Computed values

L12 Pt3Sn in Pm-3m, (111) surface by DFT-r2SCAN → γ_surf 1.4 J/m2
SnPa₃B (111) in Pm3̄m, #221 by r2SCAN+rVV10 → γ_surf 1.7 J/m2
IrSr₂ (111) in Fm3̄m, #225 by DFT-PBE → γ_surf 0.5 J/m2
AuCa (001) in Pnma, #62 by DFT-PBE → γ_surf 0.6 J/m2
GaPtLi₂ (111) in F4̄3m, #216 by r2SCAN+rVV10 → γ_surf 1.0 J/m2
Re₄ThCsP₄ (001) in P4/mmm, #123 by DFT-PBE → γ_surf 0.3 J/m2
Pd₂Hf₂Sr (001) in I4/mmm, #139, different surface termination by DFT-r2SCAN → γ_surf 1.3 J/m2
AlPtTiLi (100) in F4̄3m, #216 by r2SCAN+rVV10 (remark: may be polar) → γ_surf 2.4 J/m2
NiLaBC (111) in P4/nmm, #129, spin-unpolarized by DFT-r2SCAN → γ_surf 1.1 J/m2
BiGa₃ZrHf (010) in Cmcm, #63 by DFT-r2SCAN → γ_surf 0.6 J/m2
Pt2AuGa in P4/mmm, (103) surface by DFT-r2SCAN → γ_surf 1.3 J/m2
BaAcTl2 in Fm-3m, (111) surface by r2SCAN+rVV10 → γ_surf 0.7 J/m2